## ordered Sc₀.₅In₀.₅N(110) surface (P4/mmm, No. 123), 11.4 Å slab
LDA results
CBM depth below vacuum: 3.98 eV

## Ga₃P₂As(100) surface (I4̄m2, No. 119), 3.9 Å slab
GGA-PBE results
CBM depth below vacuum: 3.37 eV

## CuPt-ordered InP₀.₅As₀.₅(112̄0) surface, 8.5 Å slab
r²SCAN results
CBM depth below vacuum: 3.92 eV

## HfSSe (P3m1), sheet, 4 layers
RPBE results
remark: doubtful
CBM depth below vacuum: 4.96 eV

## lanthanum lutetium oxide, (112̄0) surface slab, ca. 8 Å thick, in the ordered crystal's own setting
GGA-PBE results
CBM depth below vacuum: 1.38 eV

## lutetium oxyfluoride(0001) surface (R3̄m, No. 166), 12.4 Å slab
r²SCAN results
CBM depth below vacuum: 1.70 eV

## Cd₂HgSTe₂(010) surface (Imm2, No. 44), 6.7 Å slab
HSE06@PBE results
CBM depth below vacuum: 4.18 eV

## ilmenite-type zinc metatitanate(0001) surface, 9.2 Å slab
GGA-PBEsol results
CBM depth below vacuum: 3.31 eV

## MoO3-II (P21/m), sheet, 2 layers
r²SCAN+rVV10 results
CBM depth below vacuum: 6.87 eV
lab value: MoO3 (Pnma): electron affinity 6.4 eV

## boron nitride (Fmm2, No. 42), 2D sheet, 1-layer-thick film
r²SCAN results
CBM depth below vacuum: 0.80 eV
lab value: BN (cubic, F-43m): electron affinity -0.3 eV

## β-cristobalite silicon dioxide(110) surface (I4̄2d, No. 122), 8.8 Å slab
GGA-PBE results
CBM depth below vacuum: 4.03 eV
lab value: SiO2 (amorphous): electron affinity 0.9 eV (300 K, approximate)

## Mg2H2O3 (P-3m1), sheet, 1 layer
r²SCAN results
CBM depth below vacuum: 0.61 eV

## NaCl-type tin(II) telluride(110) surface, 9.0 Å slab
GGA-PBE results
CBM depth below vacuum: 3.95 eV
lab value: SnTe (Fm-3m): electron affinity 4.2 eV (8e+20 carriers per cm³, from Al-Al2O3-SnTe junction, tunnelling)

## BAs, sheet
GGA-PBEsol results
CBM depth below vacuum: 4.22 eV

## wurtzite mercuric selenide(112̄0) surface (P6₃mc, No. 186), 6.5 Å slab
GGA-PBEsol results
CBM depth below vacuum: 4.47 eV

## HgGaAlO₄(112̄0) surface (R3m, No. 160), 6.3 Å slab
LDA results
CBM depth below vacuum: 5.07 eV